PET-OMat-S (machine-learned potential) run on Li3Pd7 (C2/m) finished: lowest optical phonon at the zone centre (negative if imaginary) = 53.08 cm⁻¹